[GGA-PBEsol] Fe3Ni3AlSb (space group Amm2), +0.75% biaxial strain in the (001) plane: largest Al–ligand distance in the first coordination shell = 2.619 Å, lattice strain Δd/d_0 of the (001) planes = -0.609 %
[PET-OMAD-S (machine-learned potential)] ordered Hf0.5Zr0.25Ti0.25N (space group Cmmm): minimum optical phonon frequency ω_min at the Γ point (imaginary modes negative) = 125.8 cm-1